Computed values

ωB97M-V/SMD//B3LYP-D4 predicts that the aqueous oxidation of the Si-Si bond of SiH(OSiH3)(SiH3)-SiH3 (a cluster model of silicon's native oxide) by H2SO5 (explicit solvation +3 H2O, 1 M etchant, components pre-bound, alternative to the lowest path located, one-step oxidation) (remark: this method missed its lab check) has an overall free-energy barrier ΔG‡ (25 °C, largest climb from the reactants or any earlier minimum) of 120.0 kJ/mol.

r2SCAN molecular dynamics gives the recoil ejection of HfBr3 from the surface of amorphous HfO2 slab, bare before 7.5 HBr per nm² were added (HfBr3 launched outward along the surface normal with 3.584 eV, all its atoms at one velocity, 2 Hf-Br and 1 Hf-O surface bonds, Hf 1.29 Å below the highest atom, 1.19 nm² cell at 0 K, single run, the outgoing fragment being the kicked atoms with any ligands still hanging on, minus any that broke away) (remark: may be off, as the trajectory didn't conserve energy well; a learned potential made the glass) a total on-site magnetic moment of the departing fragment's atoms at 41.8 fs of 0.00 μB, a total on-site magnetic moment of the departing fragment's atoms at 91.3 fs of 0.00 μB, a total on-site magnetic moment of the departing fragment's atoms at 154.3 fs of 0.00 μB, a total on-site magnetic moment of the departing fragment's atoms at 235.3 fs of 0.00 μB, a total on-site magnetic moment of the departing fragment's atoms at 329.8 fs of 0.00 μB and a total on-site magnetic moment of the departing fragment's atoms at 424.3 fs of 0.00 μB.

ωB97M-V/SMD//B3LYP-D4 gives the aqueous cleavage of the Ga-N bond of Ga(OH)F(H2O)-NHGa(OH)2(H2O) (a cluster model of GaN) by acid hydrolysis with H3O⁺ (3 further explicit waters, etchant at 1 mol/L, hydrolysis) (remark: this method missed its lab check; includes the metal's uptake of water; the metal may hold too few waters; forms with a further bridge, which can be much lower, were left out) a ΔG_RC relative to isolated reactants (T = 25 °C) of -25.1 kJ/mol, a ΔG(TS) relative to separated reactants (Ga–N bond breaking, H transfer, 25 °C) of 46.7 kJ/mol and a relative free energy of the product complex (PC) at 25 °C, with the sum of the isolated reactants set to zero of -32.1 kJ/mol.

PBEsol ΔSCF on HSE06 geometries predicts that an N atom (bonded to 1 B at 1.51 Å and 2 Si at 1.74 to 1.77 Å; bonded to the added B; 2.8 Å into the amorphous Si4O5N2 from the interface) at a Si dangling bond (backed by two N and one O) with B in place of the Si (charge 0; 4.0 Å into the amorphous Si4O5N2 from the interface) in a stack of (001)Si/Si4O5N2 structure (remark: atoms' shifts narrowly missed their lab check; one small model of the interface) has a N 1s CLS vs. mean BE inside defect-free a-Si4O5N2 of 0.09 eV, a N 1s ΔBE (initial-state part, ref. mean BE inside a-Si4O5N2 without the defect) of 0.44 eV and a N 1s binding energy shift arising from final-state effects, relative to the average line inside the amorphous Si4O5N2 in the absence of the defect of -0.35 eV.